Computed values

crystal  space group  system  theory  remark  result
Ag₂GeS₃  Cmc2₁  +2.4% (100) biaxial strain  DFT-r2SCAN  -  hole conductivity effective mass (directional harmonic mean) 1.288 m0; strain energy per atom 5.871 meV per atom; average in-plane normal stress (+ tensile, − compressive) 1.822 GPa
Ti₃MoN₄  R3̄m  +2% (0001) biaxial strain  GFN1-xTB (tight binding)  -  strain energy per atom 7.277 meV per atom; average in-plane normal stress (+ tensile, − compressive) 4.638 GPa
LiAlSnSe₄  I4̄  -  EV93  doubtful  conduction-band effective mass 0.86 m0
BaCuPO4  I-4  -  PBEsol+D3(BJ)  -  calculated energy gap 1.48 eV